First-principles data

With DFT-r2SCAN, we obtain for LaSi3Zn4 (space group P4/mmm) a mean Bader charge on lanthanum atoms of 1.51 e, a mean Bader charge on zinc atoms of 0.11 e and a mean Bader charge on silicon atoms of -0.65 e. With DFT-r2SCAN, we obtain for H6IrLiNa2 (space group P-3m1) a mean Bader charge on sodium atoms of 0.86 e, a mean Bader charge on lithium atoms of 0.88 e, a mean Bader charge on iridium atoms of -0.08 e and a mean Bader charge on hydrogen atoms of -0.42 e. With r2SCAN+U, we obtain for Cs3O6PuTl2 (space group C2/m) a mean Bader charge on cesium atoms of 0.83 e, a mean Bader charge on thallium atoms of 0.69 e, a mean Bader charge on plutonium atoms of 2.70 e and a mean Bader charge on oxygen atoms of -1.09 e. Calculations on CuIrTiZn (space group F-43m) with DFT-r2SCAN yield a mean Bader charge on titanium atoms of 1.51 e, a mean Bader charge on iridium atoms of -1.58 e, a mean Bader charge on copper atoms of -0.22 e and a mean Bader charge on zinc atoms of 0.29 e. With DFT-r2SCAN, we obtain for GaMn2Ti (space group P4/mmm) a mean Bader charge on manganese atoms of -0.26 e, a mean Bader charge on titanium atoms of 1.11 e and a mean Bader charge on gallium atoms of -0.58 e. Calculations on GaO6TaV (space group P42nm) with r2SCAN+U yield a mean Bader charge on gallium atoms of 2.05 e, a mean Bader charge on tantalum atoms of 3.06 e, a mean Bader charge on vanadium atoms of 2.26 e and a mean Bader charge on oxygen atoms of -1.23 e. With r2SCAN+U, we obtain for PuOF2 (space group C2/c) a mean Bader charge on plutonium atoms of 2.65 e, a mean Bader charge on oxygen atoms of -1.19 e and a mean Bader charge on fluorine atoms of -0.73 e. Calculations on Mg2Pd8Sn (space group C2/m) with DFT-r2SCAN yield a mean Bader charge on magnesium atoms of 1.60 e, a mean Bader charge on palladium atoms of -0.51 e and a mean Bader charge on tin atoms of 0.85 e. Calculations on ordered Mg2Ge0.5Si0.5 (space group P4/mmm) with DFT-r2SCAN yield a mean Bader charge on magnesium atoms of 1.55 e, a mean Bader charge on germanium atoms of -3.08 e and a mean Bader charge on silicon atoms of -3.13 e. Calculations on C14H16CdN2O6S (space group C2/c) with r2SCAN+rVV10 yield a mean Bader charge on nitrogen atoms of -1.33 e, a mean Bader charge on hydrogen atoms of 0.22 e, a mean Bader charge on cadmium atoms of 1.38 e, a mean Bader charge on carbon atoms of 0.14 e, a mean Bader charge on oxygen atoms of -1.37 e and a mean Bader charge on sulfur atoms of 4.06 e. With DFT-r2SCAN, we obtain for B2CaIr3 (space group P6/mmm) a mean Bader charge on calcium atoms of 1.40 e, a mean Bader charge on iridium atoms of -0.52 e and a mean Bader charge on boron atoms of 0.08 e. With DFT-r2SCAN, we obtain for Li2AuSb (space group F-43m) a mean Bader charge on lithium atoms of 0.88 e, a mean Bader charge on gold atoms of -1.11 e and a mean Bader charge on antimony atoms of -0.64 e. Calculations on C15H14CuIN6O2 (space group P-1) with r2SCAN+rVV10 yield a mean Bader charge on copper atoms of 0.58 e, a mean Bader charge on carbon atoms of 0.16 e, a mean Bader charge on oxygen atoms of -0.67 e, a mean Bader charge on nitrogen atoms of -0.35 e, a mean Bader charge on hydrogen atoms of 0.07 e and a mean Bader charge on iodine atoms of -0.55 e. Calculations on InRh2V (space group I4/mmm) with DFT-r2SCAN yield a mean Bader charge on rhodium atoms of -0.85 e, a mean Bader charge on vanadium atoms of 1.19 e and a mean Bader charge on indium atoms of 0.52 e. Calculations on Ni3Rb2S4 (space group Fmmm) with DFT-r2SCAN yield a mean Bader charge on rubidium atoms of 0.82 e, a mean Bader charge on nickel atoms of 0.48 e and a mean Bader charge on sulfur atoms of -0.77 e. With DFT-r2SCAN, we obtain for Pd4Sn2Sr (space group I4/mcm) a mean Bader charge on strontium atoms of 1.41 e, a mean Bader charge on palladium atoms of -0.58 e and a mean Bader charge on tin atoms of 0.45 e. Calculations on SrFe2IrO6(O2) (space group P-1) with r2SCAN+U yield a mean Bader charge on strontium atoms of 1.68 e, a mean Bader charge on iron atoms of 1.90 e, a mean Bader charge on iridium atoms of 2.34 e and a mean Bader charge on oxygen atoms of -0.98 e. Calculations on GaMgPd6 (space group Cmmm) with DFT-r2SCAN yield a mean Bader charge on magnesium atoms of 1.62 e, a mean Bader charge on palladium atoms of -0.38 e and a mean Bader charge on gallium atoms of 0.69 e. Calculations on C5H10N2O7P2 (space group P-1) with r2SCAN+rVV10 yield a mean Bader charge on carbon atoms of 0.33 e, a mean Bader charge on hydrogen atoms of 0.40 e, a mean Bader charge on phosphorus atoms of 3.62 e, a mean Bader charge on oxygen atoms of -1.45 e and a mean Bader charge on nitrogen atoms of -1.35 e. With DFT-r2SCAN, we obtain for holmium(III) phosphate (HoPO4) (space group I41/amd) a mean Bader charge on holmium atoms of 2.31 e, a mean Bader charge on phosphorus atoms of 3.89 e and a mean Bader charge on oxygen atoms of -1.55 e. With r2SCAN+U, we obtain for HfV2O6 (space group Cm) a mean Bader charge on hafnium atoms of 2.79 e, a mean Bader charge on vanadium atoms of 2.21 e and a mean Bader charge on oxygen atoms of -1.20 e. With DFT-r2SCAN, we obtain for PdTe2 (space group Pa-3) a mean Bader charge on palladium atoms of -0.14 e and a mean Bader charge on tellurium atoms of 0.07 e. Calculations on Li4CrAsO6 (space group C2) with r2SCAN+U yield a mean Bader charge on lithium atoms of 0.90 e, a mean Bader charge on chromium atoms of 1.83 e, a mean Bader charge on arsenic atoms of 2.80 e and a mean Bader charge on oxygen atoms of -1.37 e. With DFT-r2SCAN, we obtain for RuRh2Pt (space group I-4m2) a mean Bader charge on ruthenium atoms of 0.31 e, a mean Bader charge on rhodium atoms of 0.03 e and a mean Bader charge on platinum atoms of -0.37 e. Calculations on tetragonal dimolybdenum nitride with DFT-r2SCAN yield a mean Bader charge on molybdenum atoms of 0.78 e and a mean Bader charge on nitrogen atoms of -1.57 e. Calculations on In11O24Sb3 (space group P1) with DFT-r2SCAN yield a mean Bader charge on indium atoms of 2.00 e, a mean Bader charge on antimony atoms of 3.04 e and a mean Bader charge on oxygen atoms of -1.30 e. With DFT-r2SCAN, we obtain for Ti2Sn3O10 (space group Cmm2) a mean Bader charge on titanium atoms of 2.40 e, a mean Bader charge on tin atoms of 2.62 e and a mean Bader charge on oxygen atoms of -1.27 e. With DFT-r2SCAN, we obtain for ordered Zr0.5Ti0.5Cu (space group P4/mmm) a mean Bader charge on zirconium atoms of 1.20 e, a mean Bader charge on titanium atoms of 1.27 e and a mean Bader charge on copper atoms of -1.23 e. With r2SCAN+rVV10, we obtain for AuBa2CuSb2 (space group P-6m2) a mean Bader charge on barium atoms of 1.33 e, a mean Bader charge on copper atoms of -0.19 e, a mean Bader charge on gold atoms of -0.84 e and a mean Bader charge on antimony atoms of -0.82 e. With DFT-r2SCAN, we obtain for Ge6Rh4Sr (space group I-42m) a mean Bader charge on strontium atoms of 1.38 e, a mean Bader charge on rhodium atoms of -0.64 e and a mean Bader charge on germanium atoms of 0.20 e. Calculations on C19H14F2O5 (space group P-1) with r2SCAN+rVV10 yield a mean Bader charge on carbon atoms of 0.32 e, a mean Bader charge on hydrogen atoms of 0.07 e, a mean Bader charge on oxygen atoms of -1.15 e and a mean Bader charge on fluorine atoms of -0.66 e. Calculations on As2Ni7P2Si (space group I4/mmm) with DFT-r2SCAN yield a mean Bader charge on nickel atoms of 0.01 e, a mean Bader charge on silicon atoms of 0.43 e, a mean Bader charge on arsenic atoms of -0.07 e and a mean Bader charge on phosphorus atoms of -0.19 e.